Simulation summary

## Ni₂CoNaO₆ in C2/m, (010) face, t_film = 12.5 Å
HSE12s results
theoretical band gap: 2.35 eV

## Cd2Al3InO8 in R-3m
DFT-HSE06 results
theoretical band gap: 3.58 eV

## CuZn₃O₄ in Pm3̄m
DFT-HSE06 results
theoretical band gap: 0.00 eV

## AuBa₂N in R3̄m
DFT-PBEsol results
theoretical band gap: 0.46 eV

## AgCa₂N in Cmcm
DFT-HSE06 results
theoretical band gap: 0.00 eV

## Zn₂Ti₃N in P4₁32
DFT-HSE06 results
theoretical band gap: 0.00 eV

## Pt₃Rh in Pm3̄m, (111) face, t_film = 6.7 Å
DFT (LDA) results
theoretical band gap: 0.00 eV

## Ga₃InSe₃S in Pm, 2D form, 1L nanosheet
r²SCAN+D4+SOC results
theoretical band gap: 2.27 eV

## ZnIn2Se4 in Cm
HSE06+D3(BJ) results
theoretical band gap: 0.58 eV
measured: ZnIn2Se4 (defect chalcopyrite, I-4): band gap = 1.82 eV (photoelectric)

## Ni₄Ir, (100) thin film, ≈8-Å-thick layer, film plane {310} in the underlying cubic frame, outermost Ni exchanged for Fe
DFT-PBEsol results
theoretical band gap: 0.00 eV

## CdPb₂STe₂ in P3̄m1, (112̄0) face, t_film = 13.0 Å
HISS+SOC results
remark: doubtful: the cells may differ in a second way, such as a distortion that only some of them made, so their differences needn't come from the stated change
theoretical band gap: 1.41 eV

## AuAgCs₂F₆ in I4/mmm
AM05 results
theoretical band gap: 0.94 eV

## Hf₄S₇Se in Cm, 2D form, 1L nanosheet
MS0 results
theoretical band gap: 1.42 eV

## SnBa₂Te₃ in P3̄m1, (112̄0) face, t_film = 7.1 Å
HISS+SOC results
theoretical band gap: 0.96 eV

## AgBrCl in P2₁/m, 2D form, 1L nanosheet
r²SCAN+D4 results
theoretical band gap: 0.00 eV

## WYN₃ in C2/m, (010) face, t_film = 3.6 Å
MS-PBEl results
theoretical band gap: 0.99 eV

## rubidium hydrosulfide (RbHS) in R3m, (112̄0) face, t_film = 12.9 Å
r²SCAN+D3(BJ) results
theoretical band gap: 3.58 eV

## HgMg₂S₃ in Fdd2, (010) face, t_film = 6.1 Å
DFT-HSE06 results
theoretical band gap: 3.28 eV

## AgPt₅Mg₆, (001) thin film, ~14 Å thick ({101} of the parent tetragonal lattice), outermost Mg replaced by Zn
HISS results
theoretical band gap: 0.00 eV

## HgCd₅O₆ in C2/m, (010) face, t_film = 5.0 Å
DFT-r2SCAN results
theoretical band gap: 0.00 eV

## SnRuCa in P4/nmm
HISS results
theoretical band gap: 0.00 eV

## Y₂Ba₂Ge₂O in I4/mmm
DFT-HSE06 results
theoretical band gap: 0.00 eV

## Al₅Cu₃Ru₂ in C2/m
DFT-HSE06 results
theoretical band gap: 0.00 eV

## Al₄GaP₂Sb₃ in Cm
rev-vdW-DF2 results
theoretical band gap: 0.81 eV

## GaFeV in I4mm, (110) face, t_film = 18.1 Å
HSE03 results
theoretical band gap: 0.00 eV

## Sr₂CsSbO₅ in Immm
DFT-HSE06 results
theoretical band gap: 4.21 eV

## GaCuPdLa in R3m, (112̄0) face, t_film = 4.3 Å
DFT-HSE06 results
theoretical band gap: 0.00 eV

## ScAgZn2 in Fm-3m, (110) surface, 13.5 Å film
HSE12s results
theoretical band gap: 0.00 eV

## Al₂Hf₆N in Fm3̄m
r²SCAN+SOC results
theoretical band gap: 0.00 eV

## Ca₂RbCs₃H₈ in Amm2
GW (G₀W₀@HSE06) results
theoretical band gap: 5.67 eV

## Cu₂Zr₃Y in P4mm
AM05 results
theoretical band gap: 0.00 eV

## Rh₂Cr in Cmcm, (010) face, t_film = 6.8 Å
DFT-HSE06 results
theoretical band gap: 0.00 eV